DFT results

Calculations on S in place of Co at the Σ3 (112)[1-10] symmetric tilt boundary of CaF2-structure CoSi2 (substituting on the most open Co site, one solute atom per 1.04 nm²) with r2SCAN meta-GGA (remark: not checked against measurements) yield a segregation energy from a substitutional site in bulk CoSi2 (negative if bound) of 0.16 eV.